Within DFT (PBE), ZrTiNb2N4 [C2/m] (+2% uniaxial strain along [100], other dimensions held) is found to have an average nearest-neighbour interatomic distance of 2.184 Å, a smallest first-neighbour distance of titanium of 2.158 Å and a distance from titanium to the furthest atom in its first coordination sphere of 2.233 Å.
LuAl3O6 [R3] was studied in r2SCAN meta-GGA, where its cell volume per atom equals 10 Å³/atom.
Within PET-OMat-S (machine-learned potential), Mg2SSe [F-43m] is found to have an E_f of -1.3 eV atom⁻¹.
SnGe [R-3m] (+2.25% uniaxial strain along [11-20]) was studied in PBE+SOC, where its density of electronic states g(E) within roughly 0.2 eV on either side of the Fermi level equals 0.049 states/eV per atom.
A free-standing 2D crystal of gallium(II) sulfide (isotropic in-plane strain of -1.2%) was studied in r2SCAN+D4, where its E_strained − E_unstrained equals 3.310 meV per atom and its mean in-plane 2D stress (positive = tensile) equals -1.475 N/m.
Within HSE06@PBE, Ge8SSe7 [Cm] is found to have a calculated minimum direct band gap of 1.461 eV.
Within rigid-ion Morse (force field), BaSrZr2O6 [Pmm2] (remark: doubtful) is found to have a C44 of 75.59 GPa, a ν_VRH of 0.263, a longitudinal acoustic velocity (polycrystalline average) of 7.429 km/s, a transverse sound velocity vt of the polycrystalline aggregate of 4.212 km/s and a θD^el of 570.8 K.
HgZn5Te6 [Cm] was studied in DFT-LDA, where its hole effective mass (harmonic mean over directions) equals 0.164 mₑ.